Crystal  Space group  Case  Theory  Remark  Result  experiment
VCo3  Pm-3m  Bi substituting for V, 1 in 8  WC  -  average DOS within approximately ±0.4 eV of the Fermi level 1.100 states/eV per atom  -
Be1 Os1 Si1  I4mm  -  SG4  -  hole effective mass (harmonic mean over directions) 0.313 m0; Voigt–Reuss–Hill shear modulus 205.1 GPa; Young's modulus (Voigt–Reuss–Hill average) 487.5 GPa; elastic stiffness c11 489.2 GPa; elastic stiffness c12 143.1 GPa  -
O8 Sr6 Ti1  Fm-3m  Sc substituting for Sr, 1 in every 12 substituted  vdW-DF-cx  doubtful: it includes the strain energy of another functional's geometry  energy of substitution 0.6 eV  -
cubic KCuF3  -  neutral F vacancy defect, pure-element reservoirs, 40-atom supercell  DFT-PBEsol  -  formation energy 3.0 eV  -
Mg5 Pd1 Rh4  P4/mmm  (110) slab, 4.4 Å slab  MS1  -  average DOS within approximately ±0.2 eV of the Fermi level 1.209 states/eV per atom  -
cubic SrTiO3  -  Te substituting for Ti, 1 in every 7 substituted  DFT-r2SCAN  -  energy of substitution 8.9 eV  -
Si1 Sn1  I213  -  r2SCAN+SOC  doubtful: it includes the strain energy of another functional's geometry  formation energy per atom 0.4 eV atom⁻¹  -
Co2 Rh7  P-31m  -  DFT-r2SCAN  not the ground state  volume 13 Å3/atom  -
zinc-blende BeS  F-43m  Bi substituting for Be, with 3.7% bismuth  DD-r2SCANH  -  calculated largest energy gap near the Fermi level 2.307 eV; calculated gap between the highest occupied and lowest unoccupied levels 0.000 eV  undoped BeS (F-43m): band gap = 5.5 eV
Ge4 S4 Sn1 Te1  Cm  -  r2SCAN-L  doubtful: this method may have relaxed the cell to another structure than the given one  calculated gap between the highest occupied and lowest unoccupied levels 0.196 eV  -
Al2 Ir1 Ru3 Ta2  P4mm  (110) slab, 10.8 Å slab  DFT-HSE06  -  average DOS within approximately ±0.2 eV of the Fermi level 0.254 states/eV per atom  -
Fe1 Ru2 Sn3  Imma  -  DFT-PBEsol  -  mean separation ⟨d⟩ between ruthenium and its 10 closest neighbors 2.728 Å  -
At3 Cs1 K2  P-3m1  (10-10) slab, 13.5 Å slab  r2SCAN+rVV10  -  ionisation energy 4.5 eV  -
majindeite (Mg2Mo3O8)  -  Sr substituting for Mo, 1 in every 6 substituted  DFT-r2SCAN  doubtful: the reference from which the result counts may be unsound  relative change in volume per atom 4.073 %  -
Cr1 O8 Rb1 S2  P-3  P substituting for O (4-fold site), 1 in every 24 substituted  EV93  -  maximum local spin moment 2.828 μB  -
Al1 N1 O1 Zn1  Pca21  (100) slab, 8.2 Å slab  DFT (LDA)  -  EA 4.0 eV  -
Ni3 W1 Zn2  P4/mmm  (110) slab, 5.6 Å slab  DFT-PBEsol  -  average DOS within approximately ±0.2 eV of the Fermi level 0.698 states/eV per atom  -
CaPdSn  P31m  -  DFT-r2SCAN  -  cell parameter a 7.407 Å; c 4.229 Å  -
ZrIrSi  Pnma  (100) surface, 6.5 Å film  DFT-PBEsol  -  surface energy σ 2.7 J m⁻²  -
Al3 Ga4 N7  Cm  -  TM  doubtful: it includes the strain energy of another functional's geometry  formation energy per atom -0.9 eV atom⁻¹  -
Sb1 Sc1 Sn1 Te4  Cm  -  rev-vdW-DF2  -  volume 31 Å3/atom  -
Al3 Co1  P42/mnm  (100) slab, 9.3 Å slab  DFT-r2SCAN  -  average nearest-neighbor distance ⟨dNN⟩ 2.354 Å; slab thickness d between the centres of the outermost atoms 7.820 Å; shortest interatomic distance d_min 2.294 Å  -
Sb2 Sn1 Te4  R-3m  Nb substituting for Sn, 1 in every 4 substituted  DFT-PBEsol  doubtful: the run may have ended in a false, metastable or unconverged electronic or spin state  calculated largest energy gap near the Fermi level 0.305 eV; calculated gap between the highest occupied and lowest unoccupied levels 0.000 eV  -
In1 Na1 Se2  R-3m  Pb substituting for In, 1 in every 7 substituted  LAK  doubtful: it includes the strain energy of another functional's geometry  energy of substitution 1.3 eV  -